First-principles data

We ran PBEsol ΔSCF on r2SCAN+rVV10 geometries on an N atom (in C6H18N3Sn; bonded to 2 C and Sn; accepting an H bond from O; one of 2 alike) of the adsorbed product of the step O-H* + Sn(NMe2)4 → O-Sn(NMe2)3* + HNMe2 on α-cristobalite SiO2(101) with 4.9 single silanols per nm² (coverage 0.61 per nm²) (remark: its lab check passed, but had no case like this; the product may have lower forms) and found that its core-level N 1s binding energy (from the vacuum level of the adsorbate-free surface, calibrated to one measured line) is 404.86 eV.

When a surface N atom (bonded to 2 Si, and to Ga of the adsorbate; 1.4 Å below the adsorbate-free surface's top heavy atom) beside the adsorbed product of the step N-GaMe2* + NH3 → N-GaMe(NH2)* + CH4 (earlier: GaMe3 binds at N-H and loses Me as CH4) on (0001) surface of β-Si3N4 with NH2 and NH coverages of 6.0 and 6.0 nm⁻² (adsorbed at a surface density of 0.67 × 10¹⁴ per cm²) is calculated with r2SCAN ΔSCF on r2SCAN+rVV10 geometries (remark: its lab check passed, but had no case like this; the product may have lower forms), the core-level N 1s binding energy (from the vacuum level of the adsorbate-free surface, calibrated to one measured line) is 400.14 eV, the core-level N 1s binding-energy shift (relative to the substrate's own line) is -0.28 eV, the initial-state part of the N 1s shift (relative to the substrate's own line) is -0.16 eV and the final-state (screening) part of the N 1s shift (relative to the substrate's own line) is -0.12 eV.